Calculated properties

At the r2SCAN+rVV10, averaged at 300 K level, Ca3GeS4 (#160) shows a mean hole mass of 0.22 mₑ. According to r2SCAN, ScAlCO (R-3m) has a formation energy of -1.76 eV/atom.